Calculated properties

Formula & Space group & Case & Functional & Remark & Result \\
\hline
tetragonal Cu3Nb & P4/nmm & - & PET-OMat-S (machine-learned potential) & without LO-TO splitting & highest zone-center phonon frequency 241 cm-1 \\
InAl3P2Sb2 & Cm & +2% biaxial strain in the (001) plane, other dimensions held & HSE06 & - & calculated band gap 1.57 eV \\